DFT results

| compound | space group | theory | formation energy [eV per atom] |
|---|---|---|---|
| CuCrIrO6 | P-31c | DFT (r2SCAN) | -1.13 |
| Ba$_{5}$Cu$_{2}$Ga | I4/mcm | DFT (r2SCAN) | -0.09 |
| LaSc2Cu6 | P6/mmm | DFT (r2SCAN) | -0.14 |
| Ca$_{2}$Cu$_{17}$ | R$\bar{3}$m | DFT (r2SCAN) | -0.06 |
| In$_{2}$CrPuO$_{8}$ | Cmmm | DFT (r2SCAN) | -2.12 |
| AgAlGeSe$_{4}$ | I$\bar{4}$ | r²SCAN+rVV10 | -0.53 |
| Hf6C3O2N | C2/m | DFT (r2SCAN) | -1.79 |
| Y$_{3}$Ru$_{2}$Pt | P4/mmm | DFT (r2SCAN) | -0.67 |
| Fe2NiAl4 | I4/mmm | DFT (r2SCAN) | -0.31 |
| YTa2Ga4 | I4/mmm | DFT (r2SCAN) | -0.47 |
| CoGe (cobalt monogermanide) | P6$_{3}$/mmc | DFT (r2SCAN) | 0.01 |
| KTlTiO$_{3}$ | C2/c | DFT (r2SCAN) | -2.31 |
| Sn4TeS3 | Pmn21 | r²SCAN+rVV10 | -0.37 |
| Sc2IrIn | P4/mmm | DFT (r2SCAN) | -0.83 |
| La2Al3Ge | P-6m2 | DFT (r2SCAN) | -0.65 |
| SrAc$_{3}$Fe$_{4}$O$_{12}$ | Amm2 | r²SCAN+U | -2.69 |
| K$_{2}$Li$_{2}$ZrSe$_{4}$ | C2/m | DFT (r2SCAN) | -1.54 |
| Sc4RhPd2Au | R-3m | DFT (r2SCAN) | -0.92 |
| MnTeCl$_{6}$ | C2/m | r²SCAN+U+rVV10 | -0.97 |
| C$_{4}$H$_{14}$Br$_{4}$N$_{2}$Sn | P2$_{1}$/c | r²SCAN+rVV10 | -0.36 |
| MgNiSnO(PO$_{4}$)$_{2}$ | Pnma | r²SCAN+U | -2.30 |
| Ag$_{3}$InF$_{8}$ | P1 | DFT (r2SCAN) | -1.72 |
| CePu$_{4}$Co$_{3}$ | P4/mbm | DFT (r2SCAN) | 0.02 |
| Li$_{5}$NiOF$_{5}$ | P4/mmm | r²SCAN+U | -2.82 |